Calculated properties

| Compound | System | Functional | Remark | Energy relative to the same capacitor with a polar film [meV per formula unit] | Part of the energy relative to the polar capacitor that comes from the two interfaces and the field [J/m²] |
|---|---|---|---|---|---|
| tetragonal P42/nmc ZrO2 (100) film sandwiched between Rh(110) electrodes under short-circuit conditions | thickness 8 cation planes, lattice fixed to that of the polar phase, pseudocubic notation, in-plane fourfold axis along the long axis of the polar phase, fcc Rh electrodes matched to the film, abrupt single-domain | r²SCAN+rVV10 | not checked against measurements | 48 | 0.14 |